Computed values

| crystal | symmetry | system | theory | remark | result |
|---|---|---|---|---|---|
| HfO2 | Pca21 | C on O's site next to Y on Hf's site, in its lowest form at each charge | DFT-HSE06 | not checked against measurements | lowest principal value of the elastic dipole (positive if it expands the crystal) (charge -1, Fermi level at the valence band top) 6.8 eV; middle principal value of the elastic dipole (positive if it expands the crystal) (charge -1, Fermi level at the valence band top) 11.9 eV; highest principal value of the elastic dipole (positive if it expands the crystal) (charge -1, Fermi level at the valence band top) 24.4 eV |
| monoclinic zirconium dioxide | No. 14 | N(O)-Si(Zr) associate, ground-state configuration in each charge state | DFT-HSE06 | the supercell may bias an open shell's anisotropy; not checked against measurements | lowest principal value of the elastic dipole (positive if it expands the crystal) (charge +2, Fermi level at the valence band top) -8.8 eV; middle principal value of the elastic dipole (positive if it expands the crystal) (charge +2, Fermi level at the valence band top) 4.7 eV; highest principal value of the elastic dipole (positive if it expands the crystal) (charge +2, Fermi level at the valence band top) 15.2 eV |
| wurtzite AlN | P63mc | B on Al's site next to Zr on Al's site, in its lowest form at each charge | DFT-HSE06 | not checked against measurements | lowest principal value of the elastic dipole (positive if it expands the crystal) (charge -1, Fermi level at the valence band top) -4.2 eV; middle principal value of the elastic dipole (positive if it expands the crystal) (charge -1, Fermi level at the valence band top) 5.0 eV; highest principal value of the elastic dipole (positive if it expands the crystal) (charge -1, Fermi level at the valence band top) 19.4 eV |
| cubic diamond (carbon) | - | As(C)-Cᵢ associate, ground-state configuration in each charge state | DFT-HSE06 | - | lowest principal value of the elastic dipole (positive if it expands the crystal) (charge -1, Fermi level at the valence band top) 35.9 eV; middle principal value of the elastic dipole (positive if it expands the crystal) (charge -1, Fermi level at the valence band top) 45.9 eV; highest principal value of the elastic dipole (positive if it expands the crystal) (charge -1, Fermi level at the valence band top) 102.1 eV |
| ZrSiO₄ (zirconium orthosilicate) | No. 141 | point defect Nᵢ, lowest-energy state along the hop path | DFT-PBEsol | a rival form or path lies close; not checked against measurements | lowest principal value of the elastic dipole (positive if it expands the crystal) (charge -3, Fermi level at the valence band top) 4.1 eV; middle principal value of the elastic dipole (positive if it expands the crystal) (charge -3, Fermi level at the valence band top) 6.0 eV; highest principal value of the elastic dipole (positive if it expands the crystal) (charge -3, Fermi level at the valence band top) 17.1 eV |
| corundum (aluminum oxide) | - | La(Al)-Y(Al) associate, ground-state configuration in each charge state | DD-r²SCAN | not checked against measurements | lowest principal value of the elastic dipole (positive if it expands the crystal) (charge 0) 31.4 eV; middle principal value of the elastic dipole (positive if it expands the crystal) (charge 0) 61.8 eV; highest principal value of the elastic dipole (positive if it expands the crystal) (charge 0) 65.1 eV |
| α-quartz SiO2 | P3221 | P on Si's site next to S on O's site, in its lowest form at each charge | DFT-r2SCAN | the pair may not be bound; the supercell may bias an open shell's anisotropy; not checked against measurements | lowest principal value of the elastic dipole (positive if it expands the crystal) (charge +2, Fermi level at the valence band top) -3.0 eV; middle principal value of the elastic dipole (positive if it expands the crystal) (charge +2, Fermi level at the valence band top) -1.4 eV; highest principal value of the elastic dipole (positive if it expands the crystal) (charge +2, Fermi level at the valence band top) 4.9 eV |
| wurtzite GaN | P63mc | Fe on Ga's site next to a vacancy of Ga, in its lowest form at each charge | DFT-HSE06 | the spin is unsure; not checked against measurements | lowest principal value of the elastic dipole (positive if it expands the crystal) (charge -1, Fermi level at the valence band top) 3.0 eV; middle principal value of the elastic dipole (positive if it expands the crystal) (charge -1, Fermi level at the valence band top) 3.6 eV; highest principal value of the elastic dipole (positive if it expands the crystal) (charge -1, Fermi level at the valence band top) 6.6 eV |
| cubic Sc2O3 | Ia-3 | Ca on Sc's site next to a vacancy of Sc, in the lowest form on its migration path | DFT-HSE06 | the pair may not be bound; a rival form or path lies close; not checked against measurements | lowest principal value of the elastic dipole (positive if it expands the crystal) (charge -4, Fermi level at the valence band top) 19.0 eV; middle principal value of the elastic dipole (positive if it expands the crystal) (charge -4, Fermi level at the valence band top) 21.8 eV; highest principal value of the elastic dipole (positive if it expands the crystal) (charge -4, Fermi level at the valence band top) 30.0 eV |
| BN (boron nitride) | No. 216 | point defect Sᵢ, lowest-energy state along the hop path | DFT-HSE06 | a rival form or path lies close; not checked against measurements | lowest principal value of the elastic dipole (positive if it expands the crystal) (charge +2, Fermi level at the valence band top) 40.1 eV; middle principal value of the elastic dipole (positive if it expands the crystal) (charge +2, Fermi level at the valence band top) 43.3 eV; highest principal value of the elastic dipole (positive if it expands the crystal) (charge +2, Fermi level at the valence band top) 66.1 eV |
| zinc-blende aluminum arsenide | No. 216 | V(Al)-Hᵢ associate, ground-state configuration in each charge state | DFT-HSE06 | not checked against measurements | lowest principal value of the elastic dipole (positive if it expands the crystal) (charge -2, Fermi level at the valence band top) -3.7 eV; middle principal value of the elastic dipole (positive if it expands the crystal) (charge -2, Fermi level at the valence band top) -1.6 eV; highest principal value of the elastic dipole (positive if it expands the crystal) (charge -2, Fermi level at the valence band top) -1.6 eV |
| zircon-type hafnium orthosilicate | - | point defect Inᵢ, lowest-energy state along the hop path | DFT-HSE06 | a rival form or path lies close; not checked against measurements | lowest principal value of the elastic dipole (positive if it expands the crystal) (charge +1, Fermi level at the valence band top) 14.5 eV; middle principal value of the elastic dipole (positive if it expands the crystal) (charge +1, Fermi level at the valence band top) 21.9 eV; highest principal value of the elastic dipole (positive if it expands the crystal) (charge +1, Fermi level at the valence band top) 40.8 eV |
| zinc-blende GaAs | F-43m | Zr on Ga's site, in its lowest form at each charge | DFT-r2SCAN | - | lowest principal value of the elastic dipole (positive if it expands the crystal) (charge 0) 5.6 eV; middle principal value of the elastic dipole (positive if it expands the crystal) (charge 0) 5.6 eV; highest principal value of the elastic dipole (positive if it expands the crystal) (charge 0) 8.0 eV |
| bixbyite yttria | - | point defect Pdᵢ, lowest-energy state along the hop path | DFT-HSE06 | a rival form or path lies close; not checked against measurements | lowest principal value of the elastic dipole (positive if it expands the crystal) (charge 0) 11.4 eV; middle principal value of the elastic dipole (positive if it expands the crystal) (charge 0) 14.9 eV; highest principal value of the elastic dipole (positive if it expands the crystal) (charge 0) 21.4 eV |
| rhombohedral LAO | - | Ca(La)-Ca(La) associate, ground-state configuration in each charge state | HSEsol | rough, as the host's stress is far from linear; not checked against measurements | lowest principal value of the elastic dipole (positive if it expands the crystal) (charge 0) -7.5 eV; middle principal value of the elastic dipole (positive if it expands the crystal) (charge 0) 2.6 eV; highest principal value of the elastic dipole (positive if it expands the crystal) (charge 0) 4.0 eV |
| wurtzite ZnO | P63mc | Si on Zn's site next to Sn on Zn's site, in its lowest form at each charge | DD-r²SCAN | not checked against measurements | lowest principal value of the elastic dipole (positive if it expands the crystal) (charge +2, Fermi level at the valence band top) 7.1 eV; middle principal value of the elastic dipole (positive if it expands the crystal) (charge +2, Fermi level at the valence band top) 7.4 eV; highest principal value of the elastic dipole (positive if it expands the crystal) (charge +2, Fermi level at the valence band top) 15.2 eV |